DFT results

Within r²SCAN, a Zn atom (bonded to 4 O; 3.57 Å from the defect) at an O vacancy (charge 0; the missing O was bonded to 1 Ga and 2 Zn; nearest metals Ga at 1.5 Å, Zn at 1.5 Å, Zn at 2.2 Å, Zn at 3.2 Å and Zn at 3.6 Å) in amorphous Ga-Zn-O with Ga:Zn = 1:5 (remark: such values missed their lab check; a learned potential made the glass) is found to have a quadrupole coupling C_Q of ⁶⁷Zn of 18.8 MHz and a field-gradient asymmetry η of 0.25.
Within LAK on r²SCAN geometries, a Zn atom (bonded to 4 O; 2.59 Å from the defect) at interstitial H (charge -1; as H on metal; nearest metals Zn at 1.7 Å, Zn at 1.7 Å, Zn at 2.1 Å, Zn at 2.6 Å and In at 3.1 Å) in amorphous In-Zn-O with In:Zn = 1:5 (remark: such values missed their lab check; a learned potential made the glass; usually not the lowest form at this charge) is found to have a quadrupole coupling C_Q of ⁶⁷Zn of 14.0 MHz.
A Zn atom (bonded to 4 O; 3.77 Å from the defect) at interstitial H (charge +1; as a hydroxyl; nearest metals Ga at 2.5 Å, Zn at 2.5 Å, Zn at 2.8 Å, Ga at 3.0 Å and Zn at 3.3 Å) in amorphous Ga-Zn-O with Ga:Zn = 1:2 was studied in r²SCAN (remark: such values missed their lab check; a learned potential made the glass; includes a lasting rearrangement of the glass), where its quadrupole coupling C_Q of ⁶⁷Zn equals 28.4 MHz and its field-gradient asymmetry η equals 0.48.
Within r²SCAN, a Zn atom (bonded to 4 O; 2.97 Å from the defect) at interstitial H (charge -1; as a hydroxyl; nearest metals Zn at 2.3 Å, Zn at 2.4 Å, In at 2.8 Å, Zn at 3.0 Å and In at 3.0 Å) in amorphous In-Zn oxide (In:Zn = 1:2) (remark: such values missed their lab check; a learned potential made the glass; it may ionize in a larger cell; metals trap two of the electrons, and in HSE06 such forms are almost never as stable as charge +1) is found to have a quadrupole coupling C_Q of ⁶⁷Zn of 27.8 MHz and a field-gradient asymmetry η of 0.06.
Within HSE06 on r²SCAN geometries, a Zn atom (bonded to 4 O at 1.95 to 2.01 Å) (the lower in coupling of 2 such) in amorphous In-Zn-O with In:Zn = 1:3 (sample 5, generated by quenching, no defect introduced) (remark: such values missed their lab check; a learned potential made the glass) is found to have a quadrupole coupling C_Q of ⁶⁷Zn of 13.0 MHz.
A Zn atom (bonded to 4 O at 1.92 to 2.22 Å) (the lower in coupling of 2 such) in amorphous Ga-Zn-O with Ga:Zn = 1:1 (sample 5, generated by quenching, no defect introduced) was studied in r²SCAN (remark: such values missed their lab check; a learned potential made the glass), where its quadrupole coupling C_Q of ⁶⁷Zn equals 27.6 MHz and its field-gradient asymmetry η equals 0.29.
Within LAK on r²SCAN geometries, a Zn atom (bonded to 4 O and 1 H; to 4 O without the defect; 1.96 Å from the defect) at an O vacancy holding one H (charge -1; as H on metal; the missing O was bonded to 2 In, 1 Ga and 1 Zn; nearest metals In at 1.8 Å, In at 2.2 Å, Ga at 2.4 Å, Zn at 2.8 Å and Zn at 3.4 Å) in a-InGaZnO (In:Ga:Zn = 2:1:3) (remark: such values missed their lab check; a learned potential made the glass; it may ionize in a larger cell; metals trap two of the electrons, and in HSE06 such forms are almost never as stable as charge +1; includes a lasting rearrangement of the glass) is found to have a quadrupole coupling C_Q of ⁶⁷Zn of -30.2 MHz.